When Al(CH3)Cp adsorbed on Al/Sc-terminated Al3Sc(111) is calculated with r2SCAN+rVV10//rev-vdW-DF2 (remark: the same calculation in rev-vdW-DF2 missed its lab check), the formation energy (against Al(s), CH4(g) and H2(g)) is 6.10 eV.
We ran CCSD(T)//ωB97X-D3(BJ) on the process HN3(g) + e⁻ → N2H(g) + N⁺(g) + 2e⁻ (parent molecule: hydrazoic acid) and found that its thermochemical threshold energy at 0 K is 18.77 eV.
When the etch step (*Si)SiH2Cl → *SiCl + SiH2(g) (SiH2 leaving) on Si(111) with a single hydrogen atom chemisorbed on each first-layer silicon atom (simulation cell of 1.15 nm²) is calculated with RPBE//r2SCAN+rVV10 (remark: r2SCAN+rVV10 missed its lab check on desorption), the reaction energy (to the separated products) is 2.39 eV.
We ran r2SCAN ΔSCF on r2SCAN+rVV10 geometries on a C atom (bonded to 2 H, C and Ru; one of 2 alike) of intact adsorbed tricarbonyl(2,3-dimethylbutadiene)ruthenium on Ru(0001) with a quarter monolayer of atomic oxygen adsorbed at hcp hollows in a (2×2) arrangement (at a coverage of 0.99/nm²) (remark: not checked against measurements; at best metastable, as a reacted form is lower) and found that its core-level C 1s binding-energy shift (relative to C bonded to 2 H, C and Ru in gaseous Ru(dmbd)(CO)3, after adding the adsorbate-free surface's work function) is -0.94 eV, its initial-state part of the C 1s shift (relative to C bonded to 2 H, C and Ru in gaseous Ru(dmbd)(CO)3, after adding the adsorbate-free surface's work function) is 1.01 eV and its final-state (screening) part of the C 1s shift (relative to C bonded to 2 H, C and Ru in gaseous Ru(dmbd)(CO)3, after adding the adsorbate-free surface's work function) is -1.95 eV.
When the aqueous cleavage of the Si-O bond of Si(C2H5)(OH)2-OSiH3 (a cluster model of a low-k film or a silane's monolayer) by H3PO4 (3 additional explicit water molecules, 1 M etchant, associative pathway, not the lowest path found) is calculated with PBE0-D3(BJ)/SMD//B3LYP-D4 (remark: this method missed its lab check), the Gibbs energy barrier at 25 °C (largest rise from the reactants or any minimum reached first) is 79.3 kJ/mol.
We ran optB88-vdW//rev-vdW-DF2 on the reaction Rh(acac)(CO)2* + O* → Rh(acac)(CO)* + CO2* on Rh(111) (acac: acetylacetonate) (remark: the same calculation in rev-vdW-DF2 missed its lab check; the saddle is only one stage's, and another may be higher; DFT didn't follow the whole path) and found that its activation barrier from the separately adsorbed reactants is 1.23 eV.
When an I atom (bonded to Al of the surface) of reacted SiI4 (split into I3Si (on Al and O) and I (on Al)) on bare (0001) surface of α-Al2O3 (at a coverage of 0.73/nm²) is calculated with r2SCAN on r2SCAN+rVV10 geometries (remark: other products may be lower), the Bader charge of I (ground state) is -0.76 e, the Bader charge of I (with the core hole, counting its charge) is 0.06 e and the adsorbate's gain of Bader electrons with the core hole (which overstates the charge transfer) is 0.16.
When the reaction CH3C(CH2)CH3* + O* → CH3C(CH2)CH2* + OH* on the W(110) surface is calculated with rev-vdW-DF2 (remark: this method missed its lab check), the activation barrier from the separately adsorbed reactants is 1.33 eV.